Computed values

AlBN2 (space group P3m1), -0.75% biaxial strain in the (0001) plane
functional: DFT-PBEsol
static permittivity: 10.0

Pb3O4 (space group P42/mbc), -2% biaxial strain in the (100) plane
functional: SevenNet-0 (machine-learned potential)
energy relative to the unstrained cell: 2.110 meV/atom
mean in-plane stress, positive in tension: -0.924 GPa

orthorhombic SrZrO3 (space group Pnma), -1.2% uniaxial strain along [100]
functional: hybrid DFT (HSE06)
calculated smallest direct gap: 5.351 eV
energy relative to the unstrained cell: 1.378 meV/atom
uniaxial stress, positive in tension: -2.656 GPa

TaSn2 (space group P6222)
functional: hybrid DFT (HSE06)
energy of formation: 0.06 eV per atom

CsHgBr3 (space group Pm-3m)
functional: DFT-PBEsol
density of states within about 0.2 eV of the Fermi level: 0.179 states/eV per atom

Ba2HfFeO6 (space group Fm-3m)
functional: DFT (r2SCAN)
net moment: 0.40 μB per atom

KRb3Li4Te4 (space group I4mm), -0.5% biaxial strain in the (001) plane
functional: hybrid DFT (HSE06)
mean electron mass: 0.25 electron masses

GaB4As3PSb (space group P1), -2% biaxial strain in the (100) plane
functional: DFT (r2SCAN)
mean electron mass: 0.31 electron masses